Calculated properties

Task: estimate the PBEsol result for Cu2MgSi2 (101) in I4/mmm.
Answer: work function 3.74 eV

Task: estimate the r²SCAN+rVV10 result for Al2As4GaTl in I-4.
Answer: formation energy -0.38 eV per atom

Task: estimate the DD-r²SCANH with spin-orbit coupling result for Cu2S4SbTl in Ama2.
Answer: computed band gap 1.87 eV

Task: estimate the r2SCAN result for the (212) surface of V2MoSi in P42/mmc.
Answer: surface energy 2.91 J/m²

Task: estimate the r²SCAN+rVV10 result for AlNi2Ta in Fm-3m.
Answer: bulk modulus 216 GPa

Q: What does r2SCAN give for Ga12O19Zn in R-3?
A: The net magnetic moment is 0.00 μB per atom.

Task: estimate the r2SCAN result for Li5Sc4TiIr4InSn5 in I-4.
Answer: volume 17.1 Å³ per atom

Q: What does r2SCAN give for Cd2STe (103) in I-42d?
A: The surface energy is 0.44 J/m².

Q: What does Boltzmann equation in PET-MAD, on a structure that the potential relaxed and DFT didn't give for LaO6SbTi in P312 (temperature: 300)?
A: The mean lattice thermal conductivity at 300 K by the Boltzmann equation in a learned potential is 5.46 W/(m K), the lattice thermal conductivity in its best direction at 300 K by the Boltzmann equation in a learned potential is 5.78 W/(m K), the lattice thermal conductivity in its worst direction at 300 K by the Boltzmann equation in a learned potential is 4.81 W/(m K), the ratio of the best direction's lattice thermal conductivity to the worst's at 300 K by the Boltzmann equation in a learned potential is 1.20, the mean lattice thermal conductivity with one isotope of each element at 300 K by the Boltzmann equation in a learned potential is 5.47 W/(m K) and the mean width of the phonons, as a share of their frequency, at 300 K by the Boltzmann equation in a learned potential is 1.96 %.

Task: estimate the r²SCAN+U result for Ir2O12RhV3 in Imm2.
Answer: volume 12.2 Å³ per atom

Task: estimate the r²SCAN+U result for iron dioxide (FeO2) in C2/m.
Answer: formation energy -1.24 eV per atom

Q: What does r2SCAN give for Al2B8Zr5 in P-6m2?
A: The computed band gap is 0.00 eV.